{"formula": "aqueous conversion of [Mo(H3SiO4)(OH)3(H2O)] (trigonal bipyramidal, triplet, ligand bound by 1 O, protonated at O ×3) to [MoO(H3SiO4)(OH)(H2O)3] (octahedral, singlet, ligand bound by 1 O, protonated at O ×3)", "case": "balanced by liquid water; ligand, in any protonation state: silicate", "xc": "PBE0-D3(BJ)/SMD//B3LYP-D4 with no outer waters", "remark": "not checked against measurements", "standard Gibbs energy change (ΔG°, 25 °C) [kJ/mol]": 59.5}
{"formula": "aqueous conversion of [In(H3SiO4)2(H2O)5]⁺ (pentagonal bipyramidal, singlet, ligand bound by 2 O, protonated at O ×6) to [In(H3SiO4)2(H2O)4]⁺ (octahedral, singlet, ligand bound by 2 O, protonated at O ×6)", "case": "balanced by liquid water; ligand, in any protonation state: silicate", "xc": "r2SCAN-D4/SMD//B3LYP-D4 with no outer waters", "remark": "not checked against measurements", "standard Gibbs energy change (ΔG°, 25 °C) [kJ/mol]": -19.5}
{"formula": "the aqueous conversion of [Hf(C8H4O4)(OH)2(H2O)3] (capped trigonal prismatic, singlet, ligand bound by 2 carboxyl O) to [Hf(C8H4O4)(OH)2(H2O)2] (octahedral, singlet, ligand bound by 2 carboxyl O)", "case": "balanced by liquid water; ligand, in any protonation state: phthalate", "xc": "ωB97M-V/SMD//B3LYP-D4 with 12 explicit outer waters and a learned potential's vibrations", "remark": "not checked against measurements; unsure by about 10 kJ/mol", "standard Gibbs energy change (ΔG°, 25 °C) [kJ/mol]": 5.0}
{"formula": "aqueous conversion of [Hf(C6H4O2)(OH)(H2O)4]⁺ (pentagonal bipyramidal, singlet, ligand bound by 2 phenolic O) to [Hf(C6H4O2)(OH)(H2O)5]⁺ (dodecahedral, singlet, ligand bound by 2 phenolic O)", "case": "balanced by liquid water; ligand, in any protonation state: catecholate", "xc": "ωB97M-V/SMD//B3LYP-D4 with no outer waters", "remark": "not checked against measurements", "standard Gibbs energy change (ΔG°, 25 °C) [kJ/mol]": 24.9}